Calculated properties

Task: estimate the DFT (PBEsol) result for corundum-type Mg$_{4}$Ta$_{2}$O$_{9}$ (-1% equibiaxial strain in (11$\bar{2}$0)) (remark: doubtful).
Answer: hole mass (harmonic mean over directions) 1.267 m_e

Q: What does DFT (LDA) give for Ta$_{3}$Pd intermetallic in Cmmm, #65 (under 12 GPa)?
A: The density of states within about 0.2 eV of the Fermi level is 0.864 states/eV per atom and the mean Fermi velocity is 4.405 10⁵ m/s.

Task: estimate the DFT (PBEsol) result for Ca$_{2}$Hf$_{2}$Ni$_{11}$Pd intermetallic in I4/mmm, #139.
Answer: density of states within about 0.4 eV of the Fermi level 1.031 states/eV per atom, spin polarisation near the Fermi level -20.28 % and largest spin moment on one atom 0.245 μB

Task: estimate the PET-OMat-S (machine-learned potential) result for Zr$_{5}$Tl intermetallic in Amm2, #38.
Answer: lowest optical phonon at the zone centre (negative if imaginary) 49.13 cm⁻¹